Simulation summary

Q: What does DFT (PBEsol) give for SnSiO4 [P2]?
A: The minimum distance from Si to its nearest neighbors is 1.622 angstrom and the largest Si–ligand distance in the first coordination shell is 1.648 angstrom.